Computed values

We ran DFT (PBEsol) on hexagonal Mg3Ir2PdIn3 in P-62m and found that its density of states within about 0.2 eV of the Fermi level is 0.376 states/eV per atom, its shear modulus (Hill average) is 44.77 GPa, its Young's modulus (Hill average) is 118.4 GPa, its elastic constant C11 is 196.3 GPa, its elastic constant C12 is 104.8 GPa and its elastic constant C13 is 73.38 GPa.

When tetragonal Lu2BiO2(101) in I4/mmm (3.6 Å slab) is calculated with HSEsol, the density of states within about 0.2 eV of the Fermi level is 0.286 states/eV per atom.